Computed values

[SCAN] LaRhGa4Si2 (lanthanum rhodium gallium silicide) [P4/mmm]: calculated band gap Eg = 0.00 eV
[SOGGA] Sr2Ga2Al [C2/m], (010) surface, 4.6 Å film: calculated band gap Eg = 0.00 eV
[HSE06] intermetallic WMoSn [I4/mmm]: calculated band gap Eg = 0.00 eV
[HSE06+D3(BJ)] Ni2PTe2 [P6_3/mmc], two-dimensional structure, 3-layer: calculated band gap Eg = 0.00 eV
[HSE06+D3(BJ)] YbOBr [P4/nmm], two-dimensional structure, 2-layer: calculated band gap Eg = 0.00 eV
[LDA] intermetallic HfPt6Ag [P4/mmm]: calculated band gap Eg = 0.00 eV
[HISS] InCdPSe, (11-20) surface slab, ~8 Å thick, indexed on the ordered crystal's axes, outermost P replaced by As: calculated band gap Eg = 2.38 eV
[MS1] PtSe2 (platinum selenide) [Pnma]: calculated band gap Eg = 0.00 eV; vs experiment: PtSe2 (1T, P-3m1): band gap = 0.62 eV (film, bilayer, scanning tunneling spectroscopy)
[LDA] InAl2Ga3Sb3As3 [P1]: calculated band gap Eg = 0.00 eV
[PBEsol] intermetallic CaLa2Ni2(100) [Cmmm], film thickness 6.2 Å: calculated band gap Eg = 0.00 eV
[r2SCAN] YSc2N3 [P21/m], (100) surface, 16.9 Å film: calculated band gap Eg = 0.51 eV
[HISS+SOC] Hf2ZrNbS8 (hafnium zirconium niobium sulfide) [Pm], two-dimensional structure, 2-layer: calculated band gap Eg = 0.00 eV
[LDA] IrB, (100) film, about 8 Å thick: calculated band gap Eg = 0.00 eV
[r2SCAN+rVV10] intermetallic Y3Sn7(100) [Cmmm], film thickness 4.4 Å: calculated band gap Eg = 0.00 eV
[HSE06] HfAgGe2 (hafnium silver germanide) [P4/nmm], (100) slab, film thickness 7.7 Å: calculated band gap Eg = 0.00 eV
[HSE06] PtNiF2 (platinum nickel fluoride) [R-3m], (11-20) slab, film thickness 7.0 Å (remark: doubtful): calculated band gap Eg = 0.50 eV
[HSE06] KZnSb [P-6m2], (11-20) surface, 6.7 Å film: calculated band gap Eg = 1.28 eV
[r2SCAN] Cs4RuO4 (cesium ruthenium oxide) [I4/m], (100) slab, film thickness 17.0 Å (remark: not the ground state): calculated band gap Eg = 0.66 eV
[HISS] intermetallic V5GaAl2(100) [I4/mmm], film thickness 3.7 Å: calculated band gap Eg = 0.00 eV
[sX-LDA] laurionite-type HPbOI(010), film thickness 8.3 Å: calculated band gap Eg = 3.38 eV
[HSE06] intermetallic YScRhPt(110) [P4mm], film thickness 11.7 Å: calculated band gap Eg = 0.00 eV
[r2SCAN] CoNi2Au6Ga6 [R3]: calculated band gap Eg = 0.00 eV
[HSE06] Y2CF2(11-20) [P-3m1], film thickness 7.3 Å: calculated band gap Eg = 1.82 eV
[r2SCAN+SOC] Pd5Se (palladium selenide) [C2/m], (100) slab, film thickness 7.7 Å: calculated band gap Eg = 0.00 eV
[PBEsol] SrMgPdGe2 (strontium magnesium palladium germanide) [I-4m2], (100) slab, film thickness 4.3 Å: calculated band gap Eg = 0.00 eV
[HSE06] CaCdC4N4S4 [C2]: calculated band gap Eg = 3.89 eV
[r2SCAN0] Cs2NaLi2Br5 [C2/m]: calculated band gap Eg = 6.65 eV
[BEEF-vdW] Zr2ZnC (zirconium zinc carbide) [Cmcm], (001) slab, film thickness 9.1 Å: calculated band gap Eg = 0.00 eV
[HSE06+D3(BJ)] Mo2W3S7Se3 [Cm]: calculated band gap Eg = 1.44 eV
[HSE06] BaMgBiH [P3m1], (11-20) surface, 4.8 Å film: calculated band gap Eg = 1.51 eV
[PBEsol] La3NiIn3Ge2 (lanthanum nickel indium germanide) [P-62m]: calculated band gap Eg = 0.00 eV
[HSE06] Pd3Cu2In [Cmmm]: calculated band gap Eg = 0.00 eV